icosahedral boron arsenide (B<sub>6</sub>As), +1.5% [0001]/[11-20] shear strain / PBEsol / static dielectric constant: 8.2
AuSbO<sub>2</sub> (C2/m) / r2SCAN (remark: doubtful: it includes the strain energy of another functional's geometry) / formation energy: -0.83 eV per atom
Ta4VMn5 (P4/mmm) / WC / density of states within about 0.2 eV of the Fermi level: 0.317 states/eV per atom
RhRu4Ni3 (P2/m) / MACE-MPA-0 (machine-learned potential) / bulk modulus: 255 GPa